Calculated properties

Crystal; Symmetry; System; Theory; Computed bandgap energy [eV]
CoKC₄O₄; I4̄, tetragonal; -; DFT (PBEsol); 3.78
Mg2PbHg4Te7; R3m; -; AM05; 0.31
ordered GaTa₀.₂₅Nb₀.₇₅O₄; C2, monoclinic; -3.6% strain applied along the [001] axis; GW (G₀W₀@r²SCAN); 4.92
ordered In₀.₅Al₀.₅S; Pnma, orthorhombic; -; OFR2; 1.04
NiPd₂PtGe₄; Pm, monoclinic; +4.5% strain applied along the [001] axis; MS2; 0.00
InCuAuZr; F4̄3m, cubic; -; r2SCAN meta-GGA; 0.00
Hg₄Sr₂Ba; Immm, orthorhombic; (001) biaxial strain, ε∥ = -4.5%, ε⊥ = 0; DFT (PBEsol); 0.00
C₂N₂O₆S₂; C2/c, monoclinic; at 6 GPa; HSE06+D3(BJ); 5.27
C₅₂H₄₆O₄; P1̄, triclinic; at 1 GPa; non-SCC DFTB+LJ (tight binding); 2.23
CuY₃S₆; P1̄, triclinic; -; TPSSh; 0.63
PdNb2Se6; C2/m; +0.75% biaxial strain in the (100) plane; vdW-DF-cx; 0.00
AlBN₂; P3m1, trigonal; -; QSGW; 6.47